First-principles data

Within r2SCAN, a $\mathrm{V_{P}}$[0] center (site 1 of 2) in ordered InP$_{0.75}$As$_{0.25}$ [P$\bar{4}$m2] (32-atom cell, from the pure elements) (remark: doubtful) is found to have a defect formation energy of 2.90 eV.
A neutral Ga-on-In antisite (site 4 of 4) in In4Ga3P6As [Cm] (42-atom cell, from the pure elements) was studied in PET-OMat-S (machine-learned potential), where its defect formation energy equals -0.41 eV.
Within PET-OMat-S (machine-learned potential), a $\mathrm{V_{B}}$[0] center in Ta$_{2}$NbB$_{6}$ [P$\bar{3}$1m] (27-atom cell, from the pure elements) is found to have a defect formation energy of 0.35 eV.
Within PBEsol, a $\mathrm{V_{Ni}}$[0] center (next to 12 Ni) in Ni$_{7}$Sn [Fm$\bar{3}$m] (32-atom cell, Sn-rich) is found to have a defect formation energy of 1.93 eV.
A $\mathrm{V_{Cl}}$[0] center in a sheet of LaH$_{2}$Cl (72-atom cell, from the pure elements) was studied in r2SCAN, where its defect formation energy equals 4.42 eV.
Within PBEsol, a $\mathrm{V_{Cl}}$[0] center in Sr$_{2}$ScO$_{3}$Cl [P4/nmm] (28-atom cell, from the pure elements) is found to have a defect formation energy of 4.45 eV.
Within HSE06, a neutral Al vacancy (site 3 of 3) in Ba2GaAl4Si3 [P-4m2] (40-atom cell, from the pure elements) (remark: doubtful: it includes the strain energy of another functional's geometry) is found to have a defect formation energy of 0.69 eV.
A $\mathrm{Va_{V}}$[0] center (site 1 of 4) in V$_{15}$Al [Pm$\bar{3}$m] (32-atom cell, Al-rich) was studied in PET-OMAD-S (machine-learned potential), where its defect formation energy equals 2.29 eV.
A $\mathrm{V_{Cu}}$[0] center in Cu$_{3}$Al [P6$_{3}$/mmc] (24-atom cell, Al-rich) was studied in r2SCAN, where its defect formation energy equals 0.84 eV.
Within SevenNet-l3i5 (machine-learned potential), a $\mathrm{V_{Fe}}$[0] center (14-fold site) in Fe$_{12}$B$_{5}$Si [Immm] (36-atom cell, from the pure elements) is found to have a defect formation energy of 1.58 eV.
A neutral Rh vacancy in Ti4RhCo [P4/mmm] (24-atom cell, from the pure elements) was studied in PBEsol, where its defect formation energy equals 2.85 eV.
Within AM05, a $\mathrm{Ag_{i}}$[0] center in RuAgF$_{6}$ [R$\bar{3}$] (32-atom cell, from the pure elements) is found to have a defect formation energy of 0.57 eV.
Within MACE-MPA-0 (machine-learned potential), a $\mathrm{V_{Ir}}$[0] center in IrNiSi [P4/nmm] (24-atom cell, from the pure elements) is found to have a defect formation energy of 0.73 eV.
Within HSE06, a $\mathrm{V_{N}}$[0] center (3-fold site) in HPN$_{2}$ [P2$_{1}$2$_{1}$2$_{1}$] (32-atom cell, from the pure elements) is found to have a defect formation energy of 3.17 eV.
A neutral H interstitial in Sr3BiS4 [I4/mmm] (32-atom cell, from the pure elements) was studied in r²SCAN+SOC (remark: doubtful: it includes the strain energy of another functional's geometry), where its defect formation energy equals 0.74 eV.
Within PET-MAD-S 1.6 (machine-learned potential), a $\mathrm{V_{Ti}}$[0] center in Ti$_{2}$Ir$_{2}$Sn [P4/mbm] (30-atom cell, from the pure elements) is found to have a defect formation energy of 3.89 eV.
Within LDA, a $\mathrm{V_{O}}$[0] center (site 2 of 2) in ordered Sr$_{0.5}$Ca$_{0.5}$MoO$_{4}$ [I$\bar{4}$m2] (36-atom cell, from the pure elements) (remark: doubtful: it includes the strain energy of another functional's geometry) is found to have a defect formation energy of 5.56 eV.
A $\mathrm{V_{Ca}}$[0] center in CaMoSiO$_{5}$ [C2/c] (32-atom cell, from the pure elements) was studied in MS0 (remark: doubtful: it includes the strain energy of another functional's geometry), where its defect formation energy equals 5.05 eV.
A $\mathrm{In_{Ga}}$[0] center (site 2 of 3) in InGa$_{5}$Sb$_{6}$ [R3] (24-atom cell, from the pure elements) was studied in r²SCAN+SOC (remark: doubtful: it includes the strain energy of another functional's geometry), where its defect formation energy equals 0.11 eV.
Within r2SCAN, a $\mathrm{S_{Pb}}$[0] center in PbCdSnS$_{3}$ [P3m1] (24-atom cell, from the pure elements) is found to have a defect formation energy of 1.61 eV.
A neutral Pd vacancy (site 3 of 4) in CaZr2Pd9 [P4/mmm] (24-atom cell, from the pure elements) was studied in PBEsol, where its defect formation energy equals 2.23 eV.
A $\mathrm{V_{Ga}}$[0] center in YAu$_{2}$GaAl [P4/nmm] (30-atom cell, from the pure elements) was studied in MACE-MPA-0 (machine-learned potential), where its defect formation energy equals 1.28 eV.
A $\mathrm{V_{Rh}}$[0] center in AgRhGeS$_{4}$ [Imma] (28-atom cell, from the pure elements) was studied in HSE06 (remark: doubtful: it includes the strain energy of another functional's geometry), where its defect formation energy equals 5.86 eV.
A $\mathrm{V_{Si}}$[0] center (site 2 of 2) in B$_{3}$Si [Imma] (32-atom cell, B-rich) was studied in PET-OMAD-S (machine-learned potential), where its defect formation energy equals 3.27 eV.
A neutral Au-on-Na antisite (6-fold site) in Na2AuSn3 [P63/mmc] (24-atom cell, from the pure elements) was studied in mBEEF (remark: doubtful: it includes the strain energy of another functional's geometry), where its defect formation energy equals 1.37 eV.
Within BEEF-vdW, a $\mathrm{V_{Al}}$[0] center (site 8 of 9) in Pt$_{4}$Cu$_{2}$Al$_{9}$ [P3m1] (45-atom cell, from the pure elements) (remark: doubtful: it includes the strain energy of another functional's geometry) is found to have a defect formation energy of 1.73 eV.
A $\mathrm{V_{N}}$[0] center (next to 1 Hf and 5 Ti) in Ti$_{3}$HfCN$_{3}$ [Amm2] (32-atom cell, from the pure elements) was studied in PBEsol, where its defect formation energy equals 2.93 eV.
Within MACE-MPA-0 (machine-learned potential), a $\mathrm{C_{i}}$[0] center in Zr$_{8}$C$_{3}$N$_{2}$ [C2/m] (26-atom cell, from the pure elements) is found to have a defect formation energy of -1.82 eV.
A $\mathrm{Ge_{Si}}$[0] center (site 4 of 6) in ordered Sn$_{0.125}$Ge$_{0.125}$Si$_{0.75}$ [P3m1] (32-atom cell, from the pure elements) was studied in PBEsol, where its defect formation energy equals -0.02 eV.
Within r2SCAN, a neutral B-on-Si antisite in T2-Ta5B2Si [I4/mcm] (32-atom cell, from the pure elements) is found to have a defect formation energy of 1.45 eV.
Within r2SCAN, a $\mathrm{V_{Se}}$[0] center (next to 4 In) in ordered Sn$_{0.5}$Ge$_{0.5}$In$_{2}$Se$_{4}$ [R3m] (28-atom cell, from the pure elements) is found to have a defect formation energy of 1.64 eV.
Within MACE-MPA-0 (machine-learned potential), a $\mathrm{V_{Ni}}$[0] center (site 2 of 4) in Ti$_{2}$Ni$_{9}$Zn [P4/mmm] (48-atom cell, from the pure elements) is found to have a defect formation energy of 1.95 eV.